orthorhombic CrWN2 (chromium tungsten nitride) [Pmm2, No. 25], substitutional Nb on the W site (NbW), doped with 12.5% Nb, biaxially strained by -1.6% in the (001) plane ({10-10} in parent hexagonal indices) by DFT (PBEsol) -> density of states within about 0.4 eV of the Fermi level 0.592 states/eV per atom
h-yttrium indium oxide, substitutional Li on the In site (LiIn), 1/6 substitution by HSE06 hybrid DFT -> lattice constant a 6.261 Å, lattice constant c 12.20 Å, mean distance from the doped site to its 5 nearest neighbours 2.128 Å, change in volume per atom -0.706 %
orthorhombic copper germanium sulfide [Imm2, No. 44], substitutional Bi on the S site (BiS) (next to 2 Cu and 2 Ge), 1/15 substitution by r2SCAN meta-GGA -> density of states within about 0.4 eV of the Fermi level 0.189 states/eV per atom
cubic Pd7Te (palladium telluride) [Fm-3m, No. 225], neutral Pd antisite on the Te site (PdTe), 32-atom supercell by LDA (VWN) -> density of states within about 0.4 eV of the Fermi level 1.411 states/eV per atom
orthorhombic silver(I) nitrate [P2_12_12, No. 18], (001) surface, 15.3 Å thick film by HSEsol -> theoretical smallest direct gap 3.958 eV
Nb3V8Ru [R3m] by HSE06 hybrid DFT -> density of states within about 0.4 eV of the Fermi level 0.477 states/eV per atom
monoclinic LiBa2AlS4 (lithium barium aluminum sulfide) [P2_1/m, No. 11] by optB88-vdW -> mean electron mass 0.47 m_e
tetragonal FeAu4 intermetallic [I4/mmm, No. 139] by PET-OMat-S (machine-learned potential) -> volume 17 Å³/atom
monoclinic La3Rh18Ga2Si10 (lanthanum rhodium gallium silicide) [C2, No. 5], intermediate pair configuration by DFT (PBEsol) -> density of states within about 0.4 eV of the Fermi level 0.385 states/eV per atom, interaction energy of the pair (negative for attraction) 0.007 eV
Mg7In2Ga2 [C2/m], (100) surface, 6.8 Å film by r2SCAN meta-GGA (remark: doubtful: it includes the strain energy of another functional's geometry) -> surface energy 0.7 J/m2
monoclinic MnAlTe4 (manganese aluminum telluride) [P2/m, No. 10], free-standing 2D crystal, 2-layer slab by mBEEF -> theoretical band gap 0.0 eV
orthorhombic SnAg2STe2 [Cmc2_1, No. 36], (100) surface, 19.9 Å thick film by HSE06 hybrid DFT -> surface energy 0.1 J/m2
orthorhombic Ag2Cu7 intermetallic [Immm, No. 71] by PET-OMat-S (machine-learned potential) -> bulk modulus 123 GPa
rhombohedral Ti2Co3Ir intermetallic [R-3m, No. 166] by DFT-LDA (remark: doubtful: it includes the strain energy of another functional's geometry) -> energy of mixing from TiCo2 and TiIr2 in the Fd-3m structure -103.5 meV/atom
SrAsO3 [C2/m] by HSE06 hybrid DFT (remark: doubtful) -> mean electron mass 0.27 m_e
tetragonal AgVF6 (silver vanadium fluoride) [P4_2/mcm, No. 132], neutral F-site vacancy (v_F) (site 2 of 2), 32-atom supercell by r2SCAN meta-GGA -> net spin moment of the cell 1 μB, largest spin moment on one atom 0.732 μB
trigonal RbCrSe2 (rubidium chromium selenide) [P-3m1, No. 164] by HSE06 hybrid DFT -> largest spin moment on one atom 3.209 μB
trigonal CaSn2Te3 (calcium tin telluride) [P-3m1, No. 164], (11-20) surface, 8.9 Å thick film by HISS -> electron affinity 3.2 eV
ZrNb2P [Cmcm], Hf substituting for Nb, 1 in 12 by r2SCAN meta-GGA -> density of states within about 0.4 eV of the Fermi level 0.520 states/eV per atom
cubic Mg3Ga intermetallic [Pm-3m, No. 221], (111) surface, 12.4 Å thick film by r2SCAN meta-GGA -> work function 3.8 eV
LaRhGa3 [I4mm], neutral Rh-on-Ga antisite (5-fold site), 25-atom cell, from the pure elements by r2SCAN+D3(BJ)-ATM -> defect formation energy 0.0 eV
hexagonal Au6InSb (gold indium antimonide) [P-6m2, No. 187] by DFT-LDA -> volume 18 Å³/atom
tetragonal europium hydride bromide [P4/nmm, No. 129], (100) surface, 4.1 Å thick film by r2SCAN meta-GGA -> ionization energy 3.3 eV
LiCaBi [Pnma], (010) surface, 11.7 Å film by DFT (PBEsol) -> theoretical smallest direct gap 0.448 eV